formula, symmetry, system, theory, remark, calculated energy band gap [eV]
NpIr2Si2, #129, "ε_[001] = +0.75%, uniaxial", HSE06, not the ground state, 0.0
Fe4CoSe8, #12, -, PBEsol+DMFT, -, 0.0